Within r²SCAN, HfNbRu2 (space group Fm-3m) is found to have a CIE 1976 lightness of 78, a color coordinate a* of 0.00, a CIELAB yellow-blue coordinate b* of -1 and a C*_ab of 1. orthorhombic Au3Sb (space group Pnma, No. 62) was studied in r²SCAN, where its CIE 1976 lightness equals 87, its color coordinate a* equals 1, its CIELAB yellow-blue coordinate b* equals 4 and its C*_ab equals 4. Within r²SCAN, La3PtAu2 (space group Immm) is found to have a CIE 1976 lightness of 93, a color coordinate a* of -13, a CIELAB yellow-blue coordinate b* of 40 and a C*_ab of 42. Within r²SCAN, tetragonal Zr4Au3In (space group P4/mmm, No. 123) is found to have a CIE 1976 lightness of 72, a color coordinate a* of 2, a CIELAB yellow-blue coordinate b* of 0.00 and a C*_ab of 2. monoclinic PtAgAu (space group C2/m, No. 12) was studied in r²SCAN, where its CIE 1976 lightness equals 81, its color coordinate a* equals 0.00, its CIELAB yellow-blue coordinate b* equals 4 and its C*_ab equals 4. Within r²SCAN, tetragonal LaPd9In2 (space group P4/mmm, No. 123) is found to have a CIE 1976 lightness of 81, a color coordinate a* of -7, a CIELAB yellow-blue coordinate b* of 4 and a C*_ab of 8. Within r²SCAN, W2Cr (space group I4/mmm) is found to have a CIE 1976 lightness of 80, a color coordinate a* of 2, a CIELAB yellow-blue coordinate b* of -2 and a C*_ab of 3. orthorhombic MgHf3Zn4 (space group Pmmm, No. 47) was studied in r²SCAN, where its CIE 1976 lightness equals 79, its color coordinate a* equals 0.00, its CIELAB yellow-blue coordinate b* equals 0.00 and its C*_ab equals 0.00. Within r²SCAN, rhombohedral Cu2Co3PdSe8 (space group R3m, No. 160) is found to have a CIE 1976 lightness of 77, a color coordinate a* of -2, a CIELAB yellow-blue coordinate b* of 5 and a C*_ab of 6. orthorhombic Ba3LaSe4 (space group Cmmm, No. 65) was studied in r2SCAN+rVV10, where its CIE 1976 lightness equals 39, its color coordinate a* equals -2, its CIELAB yellow-blue coordinate b* equals -13 and its C*_ab equals 13. Within r2SCAN+rVV10, Ba2NiPd (space group R3m) is found to have a CIE 1976 lightness of 72, a color coordinate a* of 3, a CIELAB yellow-blue coordinate b* of -2 and a C*_ab of 3. Within r²SCAN, La2Ir3ZnSb4 (space group P-4m2) is found to have a CIE 1976 lightness of 71, a color coordinate a* of 4, a CIELAB yellow-blue coordinate b* of -2 and a C*_ab of 4. Ba3Mg2Ag2Au4 (space group P-3m1) was studied in r²SCAN, where its CIE 1976 lightness equals 83, its color coordinate a* equals 1, its CIELAB yellow-blue coordinate b* equals -1 and its C*_ab equals 2. orthorhombic YScS (space group Pmmn, No. 59) was studied in r²SCAN, where its CIE 1976 lightness equals 74, its color coordinate a* equals 1, its CIELAB yellow-blue coordinate b* equals 6 and its C*_ab equals 6. tetragonal CaY3Mg4 (space group P4/mmm, No. 123) was studied in r²SCAN, where its CIE 1976 lightness equals 77, its color coordinate a* equals 2, its CIELAB yellow-blue coordinate b* equals 1 and its C*_ab equals 2. Within r2SCAN+rVV10, rhombohedral ordered NbSe0.5S1.5 (space group R-3m, No. 166) is found to have a CIE 1976 lightness of 63, a color coordinate a* of 7, a CIELAB yellow-blue coordinate b* of 18 and a C*_ab of 20. Within r²SCAN, trigonal ScRhSb2 (space group P-3m1, No. 164) is found to have a CIE 1976 lightness of 77, a color coordinate a* of -2, a CIELAB yellow-blue coordinate b* of 8 and a C*_ab of 9. Within r²SCAN, orthorhombic CaPdSn2 (space group Cmcm, No. 63) is found to have a CIE 1976 lightness of 77, a color coordinate a* of -1, a CIELAB yellow-blue coordinate b* of -1 and a C*_ab of 1. Hf2GaBi3 (space group P-4m2) was studied in r²SCAN, where its CIE 1976 lightness equals 76, its color coordinate a* equals -3, its CIELAB yellow-blue coordinate b* equals 0.00 and its C*_ab equals 3. Within r²SCAN, monoclinic Ca3Ir2Si4 (space group C2/m, No. 12) is found to have a CIE 1976 lightness of 71, a color coordinate a* of 0.00, a CIELAB yellow-blue coordinate b* of 3 and a C*_ab of 3. Within r2SCAN+rVV10, monoclinic La4BiSbTe2 (space group P2/m, No. 10) is found to have a CIE 1976 lightness of 63, a color coordinate a* of -1, a CIELAB yellow-blue coordinate b* of -3 and a C*_ab of 4. orthorhombic Sc2IrCuGa4 (space group Amm2, No. 38) was studied in r²SCAN, where its CIE 1976 lightness equals 77, its color coordinate a* equals 2, its CIELAB yellow-blue coordinate b* equals 5 and its C*_ab equals 5. Within r²SCAN, TiFe2Ir (space group P4/mmm) is found to have a CIE 1976 lightness of 83, a color coordinate a* of -3, a CIELAB yellow-blue coordinate b* of 1 and a C*_ab of 3. orthorhombic Zr6IrC4 (space group Cmcm, No. 63) was studied in r²SCAN, where its CIE 1976 lightness equals 72, its color coordinate a* equals 2, its CIELAB yellow-blue coordinate b* equals 1 and its C*_ab equals 2. Within r²SCAN, orthorhombic La3YNi4 (space group Pmm2, No. 25) is found to have a CIE 1976 lightness of 80, a color coordinate a* of -1, a CIELAB yellow-blue coordinate b* of 2 and a C*_ab of 2. Within r²SCAN, hexagonal TmPtSn (space group P-62m, No. 189) is found to have a CIE 1976 lightness of 76, a color coordinate a* of 1, a CIELAB yellow-blue coordinate b* of 8 and a C*_ab of 8. Mg2Zn3Ga8 (space group C2/m) was studied in r²SCAN, where its CIE 1976 lightness equals 89, its color coordinate a* equals 0.00, its CIELAB yellow-blue coordinate b* equals -1 and its C*_ab equals 1. hexagonal Y3IrAu2In3 (space group P-62m, No. 189) was studied in r²SCAN, where its CIE 1976 lightness equals 77, its color coordinate a* equals -7, its CIELAB yellow-blue coordinate b* equals 6 and its C*_ab equals 9. Within r²SCAN, tetragonal YPtSi3 (space group I4mm, No. 107) is found to have a CIE 1976 lightness of 79, a color coordinate a* of 2, a CIELAB yellow-blue coordinate b* of -2 and a C*_ab of 3. Within r²SCAN, Pd6Au5Al (space group Cmmm) is found to have a CIE 1976 lightness of 82, a color coordinate a* of 0.00, a CIELAB yellow-blue coordinate b* of 5 and a C*_ab of 5. Within r²SCAN, monoclinic Pd2Au2Zn7 (space group C2/m, No. 12) is found to have a CIE 1976 lightness of 85, a color coordinate a* of 3, a CIELAB yellow-blue coordinate b* of 3 and a C*_ab of 4. Within r²SCAN, Ti3GaC2 MAX phase is found to have a CIE 1976 lightness of 76, a color coordinate a* of 1, a CIELAB yellow-blue coordinate b* of 1 and a C*_ab of 1.